Calculated properties

According to derived from HSE06, and from the study of self-trapping (r2SCAN+rVV10, with the carrier's self-interaction removed), with any spin-orbit correction, C6O3N6 (space group P63/m) has a calculated separation of the self-trapped hole level from the CBM (any SOC correction included in the gap) of 4.01 eV.
When Sr3AlAs3 (orthorhombic) is measured, the density is 4.29 g/cm³ (200 K, from X-ray cell). At the r2SCAN meta-GGA level, Sr3AlAs3 (space group Cmce) shows a D_calc of 4.24 g/cm3, an energy relative to competing phases of -42 meV per atom and a cohesive energy per atom of 3.78 eV per atom.
According to HSE06 hybrid DFT, ScSbS3 (space group Pnma) has a calculated electronic band gap of 2.2 eV.
At the r2SCAN meta-GGA level, CdZn7O8 (space group Cm) shows a shear elastic modulus of 36 GPa and a Young's modulus of 101 GPa.
According to r2SCAN+rVV10, NpRhGa5 (space group P4/mmm) has an enthalpy of formation of -0.6 eV per atom.
At the HSE06+D3 level, CuGa3As2Te2 (space group P-4m2) shows a V/N of 24 Å^3/atom.
According to r2SCAN+rVV10, the (21-31) face of EuZn5 (space group P6/mmm) has an electron work function of 3.8 eV.
At the r2SCAN meta-GGA level, CaCu5 (space group P6/mmm) (remark: another defect is cheaper) shows a ΔE for the lowest-energy site swap of two unlike atoms of 3.14 eV.
At the r2SCAN meta-GGA level, the (110) face of wolframite-type MgMoO4 shows a γ_surf of 0.7 J/m^2.
At the r2SCAN meta-GGA level, Aurivillius-phase CaBi2Ta2O9 (space group Cmc2_1) shows a self-trapped hole level depth of 1.31 eV and an energy gain upon hole self-trapping of 0.519 eV.
According to r2SCAN, against HSE06's band edges, silicon-site indium in CdZnSi2As4 (space group I-4) has an acceptor level above the VBM of 0.03 eV and a deepest defect level measured from the nearest band edge of 0.03 eV.
According to r2SCAN+rVV10, Cs2Sn(NH2)6 (space group P-3) has a calculated electronic band gap of 3.4 eV.